Computed values

TiTaNi2Al3Si (Pmm2) by r2SCAN meta-GGA (remark: doubtful: the cell and its end members may not have kept one structure) -> E_mix (ref. TiTaNi2Al4 and TiTaNi2Si4, both Pmm2) -10.07 meV atom⁻¹